Computed values

Ca2MgCoS4 (Pmm2) / PBEsol+DMFT / highest long-lived on-site d-electron moment in the paramagnetic (PM) phase 2.749 μB / largest instantaneous d-shell magnetic moment 2.801 μB
Ca2AgCu2 (C2/c) / PET-MAD-S 1.6 (machine-learned potential) / formation enthalpy -0.16 eV/atom
RuIr4 (No. 166), (10-11) facet, 7.0 Å film / r2SCAN / electronic density of states near the Fermi level (within about 0.2 eV) 1.075 states/eV per atom
YP5 (yttrium pentaphosphide) (No. 11), (001) facet, 15.5 Å film / HSE12s / theoretical band-gap energy 0.00 eV